{"compound": "c-boron nitride", "system": "point defect Cr_B, charge state +1, 2 unpaired electrons, free-carrier scattering neglected, defect concentration 1 × 10²⁰ cm⁻³", "method": "PBEsol (partly with r2SCAN force constants) + T-matrix and Boltzmann transport", "remark": "the same calculation in r2SCAN missed its lab check on dopants that give free carriers; the defect's scattering is probably a little low; leaves out scattering by the defect's spin or reorientation; from a small supercell, whose images affect the defect strongly", "lattice thermal conductivity at 300 K (free paths limited by boundaries to 20 nm) [W/(m K)]": 58.1, "lattice thermal conductivity at 300 K (free paths limited by boundaries to 100 nm) [W/(m K)]": 141, "lattice thermal conductivity at 300 K (free paths limited by boundaries to 1000 nm) [W/(m K)]": 241}